Computed values

C interstitial at the (2 -3 5)/(-1 0 -1) asymmetric GB (104°) of NiSi (MnP structure), ML-potential energy ranking 3 of 147 (1 = lowest energy), solute loading 0.79 atoms per nm² by r²SCAN (remark: not checked against measurements; may depend on the cell's size) → segregation energy relative to the most stable site in bulk NiSi (negative if bound) -1.56 eV